DFT results

Formula, Space group, System, Method, Remark, Result
CaScTaIr₂, I4̄m2, "(100)-oriented surface, slab thickness = 8.7 Å", MS-B86bl, doubtful: it includes the strain energy of another functional's geometry, surface formation energy 1.53 J m-2
TiNb, Pm-3m, "(110) surface, 13.7 Å film", DFT (r2SCAN), -, ⟨d_NN⟩ 2.742 Å; slab thickness d between the centres of the outermost atoms 11.40 Å; shortest interatomic distance d_min 2.672 Å
Al₆PAs₅, C2, "(100)-oriented surface, slab thickness = 17.9 Å", DFT (r2SCAN), -, ionization energy 5.67 eV
Sc₂PdCuAl₄, Amm2, -, hybrid DFT (HSE06), -, density of states N(E) averaged over approximately E_F ± 0.4 eV 0.255 states/eV per atom
Rb₄GaI₅, I4, "(100)-oriented surface, slab thickness = 11.2 Å", hybrid DFT (HSE06), -, theoretical minimum vertical band gap 4.114 eV
Sc₈C₂BiPb₃, Amm2, -, PET-OMat-S (machine-learned potential), -, bulk modulus B 72 GPa
ordered PbSe₀.₆₂₅Te₀.₃₇₅, P2/m, "Al_Pb (site 3 of 4), substitution level 1/16", DFT-PBEsol, -, theoretical maximum gap around the Fermi energy 0.331 eV; theoretical HOMO-LUMO energy gap ΔE_HL 0.000 eV
BaMg₂O₃, Immm, "(100)-oriented surface, slab thickness = 5.3 Å", hybrid DFT (HSE06), -, ionization energy 4.93 eV
Mg₆NiO₈, Fm3̄m, -, DD-RSH-CAM, -, theoretical HOMO-LUMO energy gap ΔE_HL 5.157 eV
NiAgCu₄Al₂, R3m, -, hybrid DFT (HSE06), -, density of states N(E) averaged over approximately E_F ± 0.2 eV 0.231 states/eV per atom
CsK₂CdF₅, Immm, -, DFT (r2SCAN), -, bulk modulus B 40 GPa
Sc₄Pt₃Ga, R3̄m, -, PET-OMat-S (machine-learned potential), -, bulk modulus B 120 GPa
Mn₄Co₅Ni, P4/mmm, -, DFT (r2SCAN), -, magnetization M 2.01 Bohr magnetons per atom
SnSeS, -, nanosheet, HSE06@PBE, -, EA 5.08 eV
Ca3Nb3Ir6AlZn2, F222, -, PBEsol+SOC, -, average volume per atom 18.8 Å³/atom
Nb₂Cr₃Al, R3̄m, "neutral Al_Nb, supercell size: 24 atoms, reference: pure elements", DFT-PBEsol, -, E_form 0.81 eV
MnMo5Ru2C4N4, P3m1, close pair, SCAN+rVV10, -, density of states N(E) averaged over approximately E_F ± 0.4 eV 0.521 states/eV per atom
AlGeTe₃, -, "neutral v_Ge in a sheet, supercell of 40 atoms", DFT (LDA), -, largest local spin magnetic moment μ_spin 0.000 μB
YRu₂Ge₂, I4/mmm, -, PET-OMat-S (machine-learned potential), -, formation enthalpy -0.64 eV/atom
Ga3Al3As5Sb, Pm, "neutral Al vacancy (site 2 of 3), 24-atom cell", DFT-PBEsol, -, theoretical HOMO-LUMO energy gap ΔE_HL 0.000 eV
Y₂PtAs₂, P6₃mc, -, hybrid DFT (HSE06), -, density of states N(E) averaged over approximately E_F ± 0.2 eV 0.060 states/eV per atom
TiIr₆Rh, Fm3̄m, "Co_Rh, substitution level 1/4", r²SCAN+rVV10, doubtful, M_tot per cell 1.857 μB
Sc₆Zn₅Si, Cmmm, "neutral Sc_Zn (site 2 of 3), supercell of 36 atoms", r²SCAN+rVV10, -, density of states N(E) averaged over approximately E_F ± 0.4 eV 0.747 states/eV per atom
InAl₂C, P6₃/mmc, "(101̄0)-oriented surface, slab thickness = 10.8 Å", hybrid DFT (HSE06), doubtful: it includes the strain energy of another functional's geometry, surface formation energy 1.40 J m-2
Ta2MoCo9, P-3m1, "(0001) surface, 6.2 Å film", DFT-PBEsol, -, surface formation energy 3.00 J m-2
Pd₅BiSe, P4/mmm, "neutral Pd_Bi, supercell size: 28 atoms, reference: pure elements", DFT-PBEsol, -, E_form 1.03 eV
CaOCl, C2/m, "sheet, 2 layers", rVV10, -, ionization energy 7.50 eV
TiNbMo₆, Amm2, "neutral v_Mo (site 4 of 4), supercell of 32 atoms", DFT (r2SCAN), -, average outward relaxation of the first-neighbor shell around the defect -0.033 Å; maximum host-atom displacement 0.082 Å
SnPb₂TeO₄Br₂, Amm2, -, MACE-MPA-0 (machine-learned potential), -, average volume per atom 21.0 Å³/atom
ordered In₀.₅Ga₀.₅P₀.₅Sb₀.₅, Pmm2, "(100)-oriented surface, slab thickness = 6.3 Å", hybrid DFT (HSE06), -, EA 4.45 eV
ordered In₀.₅GaAl₀.₅O₃, C2/c, -, hybrid DFT (HSE06), -, theoretical electronic band gap 3.88 eV
BaPd₂Ga, R3̄m, "(112̄0)-oriented surface, slab thickness = 13.1 Å", DFT (r2SCAN), -, density of states N(E) averaged over approximately E_F ± 0.2 eV 0.519 states/eV per atom